Calculated properties

ZrO2, polar orthorhombic phase (Pca21), 0% biaxial strain relative to the polar phase's (111) plane, lowest-energy orientation for this phase by r2SCAN+rVV10 => effective coordination number of Zr 6.8, mean bond length of Zr 2.147 Å, effective coordination number of O 3.4, mean bond length of O 2.145 Å